Calculated properties

Crystal; Symmetry; Theory; Result; expt.
NaV2O4; C2/c; optB86b-vdW; "lattice constant a 11.926 Å; lattice constant b 5.598 Å; lattice constant c 4.879 Å; cell angle β 106.06 degrees"; -
Co₃S₄; Fd3̄m, No. 227; r²SCAN; lattice constant a 9.452 Å; a = 9.399 Å (cubic)